DFT results

When the reaction Ru(C6H6)(chd)* → Ru(cyclo[CH2CHCHCHCHCH])(C6H6)* + H* on Ru(10-15) precovered with 5.9 O per nm² (1.69 nm² cell, chd: 1,3-cyclohexadiene) is calculated with optB88-vdW//rev-vdW-DF2 (remark: the same calculation in rev-vdW-DF2 missed its lab check on clean surfaces' barriers; the barrier may be far too high, as the path may not begin at the reactant's lowest pose; the layer rearranges into a higher form than its reference, and a lower one may exist; the search may have missed a lower arrangement of the layer; the barrier may be too low, as DFT didn't follow the whole path), the apparent activation energy relative to the gas-phase reactant is -2.64 eV.